{"formula": "gaseous Si(OMe)2(OAc)", "case": "name: (acetato)dimethoxosilicon", "xc": "ωB97M-V//ωB97X-D3(BJ)", "remark": "not checked against measurements", "adiabatic ionization potential [eV]": 5.46}
{"formula": "gaseous Hacac", "case": "name: acetylacetone (enol)", "xc": "r2SCAN-D4//ωB97X-D3(BJ)", "adiabatic ionization potential [eV]": 8.56}
{"formula": "gaseous InCl(NEtMe)", "case": "name: chloro(ethylmethylamido)indium", "xc": "PBE0-D3(BJ)//ωB97X-D3(BJ)", "remark": "not checked against measurements; the ion is at best metastable", "adiabatic ionization energy (rearranged cation) [eV]": 7.06}
{"formula": "gaseous Sn(CH2tBu)Cl3", "case": "name: trichloro(neopentyl)tin", "xc": "r2SCAN-D4//ωB97X-D3(BJ)", "remark": "not checked against measurements; the ion is at best metastable", "adiabatic ionization potential [eV]": 9.31}
{"formula": "gaseous C2F5CN", "case": "name: pentafluoropropionitrile", "xc": "B2GP-PLYP-D3(BJ)//ωB97X-D3(BJ)", "remark": "not checked against measurements; DFT may falsely share the charge between the ion's pieces", "adiabatic ionization energy (the cation is much stretched) [eV]": 12.37}
{"formula": "gaseous P(tBu)Cl2", "case": "name: (tert-butyl)dichlorophosphine", "xc": "B2GP-PLYP-D3(BJ)//ωB97X-D3(BJ)", "remark": "not checked against measurements", "adiabatic ionization potential [eV]": 8.58, "adiabatic electron affinity (AEA) [eV]": 0.78, "vertical detachment energy of the anion [eV]": 2.68}
{"formula": "gaseous TiCl4", "case": "name: titanium tetrachloride", "xc": "CCSD(T)//ωB97X-D3(BJ)", "remark": "not checked against measurements", "adiabatic ionization potential [eV]": 11.39}
{"formula": "gaseous CrO2HEt", "case": "name: ethylhydridodioxochromium", "xc": "CCSD(T)//ωB97X-D3(BJ)", "remark": "not checked against measurements; a large triples correction; spin-contaminated", "adiabatic ionization energy (rearranged cation) [eV]": 7.35}
{"formula": "gaseous CH2Br2", "case": "name: dibromomethane", "xc": "B2GP-PLYP-D3(BJ)//ωB97X-D3(BJ)", "remark": "not checked against measurements", "adiabatic ionization energy (rearranged cation) [eV]": 10.04, "electron affinity (adiabatic, anion in loosely held pieces) [eV]": 0.88, "vertical photodetachment energy of the anion (loosely associated fragments) [eV]": 3.61}
{"formula": "gaseous GaFI2", "case": "name: fluorodiiodogallium", "xc": "CCSD(T)//ωB97X-D3(BJ)", "remark": "not checked against measurements", "adiabatic ionization potential [eV]": 9.91, "adiabatic electron affinity (AEA) [eV]": 1.98}
{"formula": "gaseous Ru(C2H4)(CO)2", "case": "name: dicarbonyl(ethylene)ruthenium", "xc": "ωB97M-V//ωB97X-D3(BJ)", "remark": "not checked against measurements; unsure, as CCSD(T) disagrees", "adiabatic ionization potential [eV]": 6.95}
{"formula": "gaseous ZnMe(NMe2)", "case": "name: (dimethylamido)(methyl)zinc", "xc": "ωB97M-V//ωB97X-D3(BJ)", "remark": "not checked against measurements; a structure keeps a stray imaginary mode", "adiabatic ionization potential [eV]": 7.33}